formula & system & functional & remark & electric quadrupole interaction constant C_Q(⁶⁷Zn) [MHz] \\
\hline
amorphous GaZnO_x (Ga/Zn = 1/5) & Zn atom (bonded to 4 O at 1.91 to 2.16 Å) (the higher in coupling of 2 such), defect-free, quenched sample 6 & HSE06 on r2SCAN geometries & such values missed their lab check; a learned potential made the glass; the sign means little, as η is near 1 & 30.2 \\